Within r2SCAN+rVV10, a nanosheet of Ga2TeSe [C2/m] (3 layers) (remark: doubtful) is found to have an average electron effective mass of 0.22 m_e.
Within SOGGA, YZnAsO [R-3m] is found to have an average electron effective mass of 0.31 m_e.
Within optB88-vdW, InGaLu2O6 [C2/m] is found to have an average electron effective mass of 0.29 m_e.
Cu4Al4TeSe3S4 [P1] was studied in PBEsol, where its average electron effective mass equals 0.17 m_e.
CsLu2Br7 [Cmmm] was studied in mBEEF, where its average electron effective mass equals 0.93 m_e.
MgHgTe2 [I-42d] was studied in r2SCAN+D3(BJ), where its average electron effective mass equals 0.13 m_e.
Na2ReI6 [P-31m] was studied in PBEsol (remark: not the ground state; doubtful), where its average electron effective mass equals 0.91 m_e.
α-CaF2 was studied in LDA, where its average electron effective mass equals 0.55 m_e.
K4AgCl5 [I4] was studied in HLE16, where its average electron effective mass equals 0.87 m_e.
CdIn4P4Se [R3m] was studied in PBEsol, where its average electron effective mass equals 0.04 m_e.
BaPtO3 [P63mc] was studied in HSE06 (remark: doubtful), where its average electron effective mass equals 1.48 m_e.
Within PBEsol, MgZnHfO4 [Cm] is found to have an average electron effective mass of 0.40 m_e.